MgNiSiO4 olivine | r2SCAN+U | ΔE_f -2.6 eV per atom
NaLaIn2Br6 [R3] | r2SCAN+rVV10 | energy separation between the two highest valence bands 0.02 eV